Sn2O3, sheet | HSEsol | ionization energy 5.96 eV
4H-lead(II) iodide, free-standing 2D crystal, 4 ML | r2SCAN+rVV10 | ionization energy 6.49 eV
Ag1 Ga1 Te3 Zn1(010) slab (Cm), film thickness 8.7 Å | HSE06 | ionization energy 5.64 eV
TlSbTeO6 (P312), (11-20) surface, 10.6 Å film | GGA-PBEsol | ionization energy 7.20 eV
Br3 Ge1 In1(10$\bar{1}$0) slab (R$\bar{3}$), film thickness 8.4 Å | GGA-PBEsol | ionization energy 5.53 eV
Au1 P1 Sr1(100) slab (Cmc2$_{1}$), film thickness 12.0 Å | LDA | ionization energy 4.47 eV
Ni1 Pd1 Te1(010) slab (Pnma), film thickness 3.7 Å | TM | ionization energy 4.55 eV
hexagonal LaH3O3 (P63/m), (0001) surface, 9.5 Å film | BLYP | ionization energy 5.22 eV
GaAl2PSb2 (Imm2), (100) surface, 6.3 Å film | HSE06 | ionization energy 5.53 eV
Br2 I1 K1(11$\bar{2}$0) slab (R$\bar{3}$m), film thickness 7.9 Å | HSE06 | ionization energy 6.45 eV
Te4 Tl4 Zr1(110) slab (C2/m), film thickness 12.1 Å | GGA-PBEsol | ionization energy 4.59 eV
potassium fluorozirconate(010) slab (C2/c), film thickness 11.4 Å | TM | ionization energy 7.06 eV
cadmium(II) oxide(0001) slab (P6$_{3}$/mmc), film thickness 9.5 Å | r2SCAN+rVV10 | ionization energy 5.48 eV
Lu2 S2 Te1(010) slab (Immm), film thickness 13.1 Å | HISS | ionization energy 6.23 eV
Cd1 Mg2 O4 Zn1(100) slab (I$\bar{4}$2m), film thickness 11.8 Å | HSE06 | ionization energy 6.90 eV
LiFeSn2O6 (C2/c), (001) surface, 11.0 Å film | HSE06 (remark: not the ground state) | ionization energy 7.49 eV
Cs5 Cu1 Sb2(11$\bar{2}$0) slab (R$\bar{3}$m), film thickness 15.9 Å | r²SCAN | ionization energy 2.06 eV
pyrite-type lead(IV) oxide(001) slab, film thickness 8.1 Å | LDA | ionization energy 7.69 eV
InGa3AlP5 (Imm2), (100) surface, 7.8 Å film | GGA-PBEsol | ionization energy 5.31 eV
Rb1 S2 Sc1, (11$\bar{2}$0) thin film, ca. 10 Å thick, outermost rubidium exchanged for potassium | GGA-PBEsol | ionization energy 4.40 eV
ordered Mg$_{0.5}$Hg$_{0.5}$O(001) slab (C2/c), film thickness 8.0 Å | r²SCAN | ionization energy 5.97 eV
FrRhF6 (R-3), (11-20) surface, 8.0 Å film | r²SCAN | ionization energy 7.69 eV
indium(III) antimonide(101) slab (P4$_{2}$/mnm), film thickness 12.0 Å | GAM | ionization energy 4.60 eV; vs measured: InSb (F-43m): ionisation energy = 4.77 eV (photothreshold)
Ag1 La1 Se3 Sr1(100) slab (P2$_{1}$/m), film thickness 22.9 Å | vdW-DF3-opt2 | ionization energy 5.36 eV